{"formula": "PdNi5", "case": "slab cut parallel to the (100) plane, around 8 Å thick, {110} surface in the parent cubic setting", "xc": "PBE+rVV10L", "net magnetization [μ_B/atom]": 0.63}
{"formula": "beta-iron monoboride", "case": "(010) surface plane, 8.8 Å thin film", "xc": "r2SCAN", "net magnetization [μ_B/atom]": 0.98}
{"formula": "Ni3S2 (nickel subsulfide)", "case": "slab cut parallel to the (10-11) plane, approximately 8 Å thick, with V on the outermost Ni sites", "xc": "r2SCAN", "net magnetization [μ_B/atom]": 0.34}
{"formula": "Co2Cu2Al", "sg": "I4/mmm", "case": "(001) surface, 14.6 Å film", "xc": "PBE", "net magnetization [μ_B/atom]": 0.28}
{"formula": "CoFe", "case": "slab cut parallel to the (110) plane, approximately 8 Å thick, with Pt on the outermost Fe sites", "xc": "LDA", "net magnetization [μ_B/atom]": 1.63}
{"formula": "MoPt", "case": "slab cut parallel to the (100) plane, approximately 9 Å in thickness, {0001}-oriented in the parent hexagonal frame, iron in place of the outermost molybdenum", "xc": "PBEsol", "net magnetization [μ_B/atom]": 0.74}
{"formula": "KTiS2", "sg": "R-3m", "xc": "PBEsol", "net magnetization [μ_B/atom]": 0.23}
{"formula": "TiIn", "sg": "P-6m2", "xc": "PBEsol", "net magnetization [μ_B/atom]": 0.22}